{"compound": "Ti6Ga2C(111)", "space_group": "Fm-3m, No. 225", "system": "4.7 Å slab", "method": "HISS", "magnetization M [μB/atom]": 1.12}
{"compound": "KFeAs", "space_group": "P4/nmm", "system": "(100) surface, 9.6 Å film", "method": "PBEsol", "magnetization M [μB/atom]": 0.49}
{"compound": "Mn6Co5Pt(001)", "space_group": "Immm, No. 71", "system": "18.2 Å slab", "method": "HISS", "remark": "doubtful: the cells may be in different spin or electronic states, so their differences needn't come from the stated change", "magnetization M [μB/atom]": 2.68}
{"compound": "MoAlCu4", "space_group": "C2, No. 5", "method": "HSE06", "magnetization M [μB/atom]": 0.17}